Computed values

According to r2SCAN, the complex formed by a calcium substitutional on hafnium and an interstitial copper atom in baddeleyite-type hafnium dioxide (charge state +1) has a Bader atomic charge at a single O site (distance to defect centre: 1.6 Å) of -1.15 e, a Bader atomic charge at a single O site (distance to defect centre: 1.7 Å) of -1.17 e, a Bader atomic charge at a single O site (distance to defect centre: 2.1 Å) of -1.36 e, a Bader atomic charge at a single O site (distance to defect centre: 2.5 Å) of -1.35 e, a Bader atomic charge at a single O site (distance to defect centre: 2.7 Å) of -1.18 e and a partial charge q from Bader analysis of one O atom 2.8 Å away from the defect center, the lower in signed value of 2 types there of -1.29 e.
According to r2SCAN on r2SCAN+rVV10 geometries, a surface O atom (bonded to H and Si, and to Cr of the adsorbate; donating an H bond to O; 0.3 Å below the adsorbate-free surface's top heavy atom) beside the adsorbed product of the step Cr(CO)6 → Cr(CO)5* + CO on α-cristobalite SiO2(101) with 4.9 single silanols per nm² (coverage 0.61 per nm²) (remark: the product may have lower forms) has an O Bader charge (ground state) of -1.48 e and a net Bader charge of the core-ionized oxygen atom, core-hole charge included of -0.92 e.
At the r2SCAN on r2SCAN+rVV10 geometries level, a surface O atom (bonded to H and Zr, and to Ga of the adsorbate; 0.9 Å above the adsorbate-free surface's top heavy atom) beside intact adsorbed GaEt3 on hydroxylated m-ZrO2(-111) slab with 4.5 bridge-bonded OH per nm² of surface (at a coverage of 0.75/nm²) (remark: a bond of the surface opens) shows an O Bader charge (ground state) of -1.30 e and a net Bader charge of the core-ionized oxygen atom, core-hole charge included of -0.82 e.
At the r2SCAN on r2SCAN+rVV10 geometries level, a surface O atom (bonded to H and 3 Al; donating an H bond to O; 0.1 Å above the adsorbate-free surface's top heavy atom) beside reacted acetic acid (split into C2H3O2 (on Al) and H (on O)) on bare alpha-Al2O3 (1-102) (at a coverage of 0.82/nm²) (remark: other products may be lower) shows an O Bader charge (ground state) of -1.52 e and a net Bader charge of the core-ionized oxygen atom, core-hole charge included of -0.92 e.
At the r2SCAN on r2SCAN+rVV10 geometries level, a surface O atom (bonded to 2 Ti, and to Hf of the adsorbate; level with the adsorbate-free surface's top heavy atom; one of 2 alike) beside reacted Hf(NMe2)4 (split into C6H18HfN3 (on O and Ti) and C2H6N (on Ti)) on bare rutile TiO2(110) (coverage 0.87 per nm²) (remark: other products may be lower) shows an O Bader charge (ground state) of -1.22 e and a net Bader charge of the core-ionized oxygen atom, core-hole charge included of -0.78 e.